Simulation summary

With optB88-vdW//rev-vdW-DF2, we obtain for CH3CC adsorbed on NiSi(111) exposing both Ni and Si atoms (remark: the same calculation in rev-vdW-DF2 missed its lab check) a ΔE_form (ref. CH4(g) and H2(g)) of 3.45 eV.
Calculations on C2 on O-precovered Mo(110) (14.3 O/nm²) (supercell area of 1.12 nm²) with rev-vdW-DF2 (remark: this method missed its lab check on clean surfaces; the surface itself rearranges; the layer rearranges into a higher form than its reference, and a lower one may exist; an adsorbed atom has sunk below the surface; the search may have missed a lower arrangement of the layer) yield a ΔE_form (ref. CH4(g) and H2(g)) of 4.65 eV and a change in adsorption energy relative to the clean surface (positive = weaker binding) of 3.05 eV.
Calculations on F interstitial in amorphous In-Ga-O (In:Ga = 2:1) (site of a twofold-coordinated fluoride anion at charge -1, F–Ga and F–In distances of 1.87 and 2.24 Å respectively, Fermi energy at the conduction band edge, with respect to ½F2) with HISS (remark: a learned potential made the glass; not checked against measurements; one site in one model) yield a formation energy in charge state -1 of -3.48 eV.
With DD-PBE0, we obtain for interstitial O in amorphous In-Ga-Zn oxide (In:Ga:Zn = 2:3:1) (mean over sites, Fermi level at the conduction band minimum, against ½O2) (remark: a learned potential made the glass; not checked against measurements, and a related check on crystals missed) a formation energy in charge state 0 of 1.01 eV and a formation energy in charge state -2 of -2.05 eV.
With DD-PBE0, we obtain for F interstitial in amorphous In-Ga-Zn-O (In:Ga:Zn = 5:1:3) (site occupied as fluoride at defect charge -1, F lying 2.23 and 2.23 Å from two In cations and 2.38 Å from one Zn, electron chemical potential at the CBM, ½F2 reference state) (remark: a learned potential made the glass; not checked against measurements; one site in one model) a formation energy in charge state -1 of -3.08 eV.
With r2SCAN+rVV10//rev-vdW-DF2, we obtain for atomic H adsorbed on Si-terminated hexagonal MoSi2(10-11) (remark: the same calculation in rev-vdW-DF2 missed its lab check) a formation energy relative to H2(g) of -0.56 eV.
Calculations on CN adsorbed on Rh(111) precovered with 5.0 CH3C per nm² (1.01 nm² cell) with RPBE//rev-vdW-DF2 (remark: the same calculation in rev-vdW-DF2 missed its lab check on clean surfaces) yield a reaction energy to form it from the gases CH4, NH3 and H2 of 2.70 eV and a change in adsorption energy relative to the clean surface (positive = weaker binding) of -0.13 eV.
Calculations on substitutional F on the O site in amorphous Ga-Zn-O (Ga:Zn = 1:5) (threefold O site in the pristine host with Ga at 1.80 Å and Zn at 1.89 and 1.98 Å, E_F = E_C, ½F2 and ½O2 as references) with HSE06 (remark: a learned potential made the glass; not checked against measurements; one site in one model; the ion has left its site, so it's more like an interstitial near a neutral vacancy) yield a formation energy in charge state -1 of 0.98 eV.
Calculations on CH2C adsorbed on HfN(100) exposing both Hf and N atoms with rev-vdW-DF2 (remark: this method missed its lab check; the program warned about an electronic state) yield a ΔE_form (ref. CH4(g) and H2(g)) of 3.04 eV.
Calculations on hfac adsorbed on Ir(111) (hfac: hexafluoroacetylacetonate) with RPBE//rev-vdW-DF2 (remark: the same calculation in rev-vdW-DF2 missed its lab check) yield an E_f (vs. H2O(g), CH4(g), HF(g), H2(g)) of 12.17 eV.
Calculations on Ni(CH3CH(CH3)NCHCHNC(CH3)CH3)(iPr-dad) adsorbed on Ni(111) (iPr-dad: 1,4-diisopropyl-1,4-diazabutadiene) with optB88-vdW//rev-vdW-DF2 (remark: the same calculation in rev-vdW-DF2 missed its lab check) yield a reaction energy to form it from solid nickel and gaseous CH4, NH3 and H2 of 12.40 eV.
Calculations on an O vacancy capturing one H in amorphous In-Zn-O (In:Zn = 1:2) (site neighbors: 1 × In and 3 × Zn, 5-site mean, Fermi level: CBM, references: ½O2, ½H2) with HSE06 (remark: a learned potential made the glass; not checked against measurements) yield a formation energy in charge state +1 of 2.36 eV.
With rev-vdW-DF2, we obtain for SiClN(CH3)2 on the silicon-terminated IrSi(011) surface, Miller index referred to axes b < a < c (remark: this method missed its lab check) an E_form relative to CH4, NH3, SiH4, HCl and H2 gases of -1.84 eV.
Calculations on CH2CHCH adsorbed on the (100) facet of RuAl with Al as the terminating layer with r2SCAN+rVV10//rev-vdW-DF2 (remark: the same calculation in rev-vdW-DF2 missed its lab check) yield a ΔE_form (ref. CH4(g) and H2(g)) of 3.48 eV.
With r²SCAN, we obtain for near-interface oxygen vacancy in a-Al2O3/a-In3GaZn2O8 (site with 1 Ga, 1 In and 2 Zn neighbors in amorphous In3GaZn2O8, 6.8 Å away from interface 1, electron chemical potential at the a-In3GaZn2O8 VBM, with respect to O2 molecules) (remark: one site in one model; includes a wider rearrangement of the stack; not converged with the cell's size; an unsure charge correction; a lower structure may be missing; not checked against measurements) a defect formation energy in charge state +2 of 0.53 eV.
With r2SCAN+rVV10//rev-vdW-DF2, we obtain for CH3CH2CH2CH adsorbed on Si-terminated C54-TiSi2(111) (remark: the same calculation in rev-vdW-DF2 missed its lab check) a ΔE_form (ref. CH4(g) and H2(g)) of 2.95 eV.
Calculations on Ru(acac)2(CO) adsorbed on Ru/Si-terminated CsCl-type RuSi(110) (acac: acetylacetonate) with RPBE//rev-vdW-DF2 (remark: the same calculation in rev-vdW-DF2 missed its lab check) yield a reaction energy to form it from solid ruthenium and gaseous CH4, H2O and H2 of 15.48 eV.
With HISS, we obtain for near-interface oxygen vacancy in a-SiO2/a-InGaZnO4, structural model 2 (layer: amorphous SiO2, distance from interface 2: 3.0 Å, bonded atoms: 2 Si, Fermi level: VBM of a-InGaZnO4, reference: O2 molecules) (remark: one site in one model; a nearby site is lower; a lower state of another sort isn't counted; not checked against measurements) a defect formation energy in charge state 0 of 5.69 eV.
With HISS, we obtain for substitutional Cl on the O site in amorphous In-Zn-O (In:Zn = 1:5) (in place of an O atom that was bonded to Zn at 2.00 and 2.11 Å and In at 2.15 and 2.21 Å, Fermi level at the bottom of the conduction band, with 1/2 Cl2 and 1/2 O2 as references) (remark: a learned potential made the glass; not checked against measurements; one site in one model) a formation energy in charge state +1 of 1.57 eV.
Calculations on V_Si near the interface of a pseudomorphic Si0.75Ge0.25 epilayer on Si(001) (3.4 Å into the Si from interface 1, at a site bonded to 4 Si, Fermi level at the VBM of Si0.75Ge0.25, against Si) with HISS (remark: one site in one model; a nearby site is lower; a lower state of another sort isn't counted; not checked against measurements) yield a defect formation energy in charge state 0 of 4.86 eV.
Calculations on MoNF on Mo/N-terminated β-Mo2N(001) with optB88-vdW//rev-vdW-DF2 (remark: the same calculation in rev-vdW-DF2 missed its lab check) yield a reaction energy to form it from solid molybdenum and gaseous HF, NH3 and H2 of -1.03 eV.
Calculations on one extra H2O molecule (intact or dissociated into two OH groups) in amorphous In-Ga-Zn-O (In:Ga:Zn = 1:4:1) (at a site beside a void where it rests at charge 0 as two hydroxyls, with O bonded to Ga at 1.90 Å, Zn at 2.08 Å, In at 2.38 Å, and O bonded to Zn at 1.96 Å, Zn at 2.11 Å, In at 2.28 Å, Fermi level at the conduction band minimum, against water vapour) with HISS (remark: a learned potential made the glass; not checked against measurements, and a related check on crystals missed; without dispersion; one site in one model; includes a lasting rearrangement of the glass) yield a formation energy in charge state 0 of -0.60 eV.
Calculations on Cl_O in a-InGaZnO4 (at an O site originally bonded to Ga at 1.93 Å, Zn at 1.95 Å, Ga at 1.97 Å, Fermi level at the conduction band minimum, against ½Cl2 and ½O2) with HSE06 (relaxed in HSE06) (remark: a learned potential made the glass; not checked against measurements; one site in one model; includes a lasting rearrangement of the glass) yield a formation energy in charge state -1 of 2.84 eV.
With r²SCAN, we obtain for N on O's site in amorphous In-Ga-Zn oxide (In:Ga:Zn = 5:1:6) (at an O site originally bonded to Ga at 1.82 Å, In at 2.15 Å, In at 2.16 Å, Fermi level at the conduction band minimum, against ½N2 and ½O2) (remark: a learned potential made the glass; not checked against measurements, and a related check on crystals missed; one site in one model; may include the glass's own relaxation) a formation energy in charge state +1 of 4.55 eV and a formation energy in charge state -1 of 4.41 eV.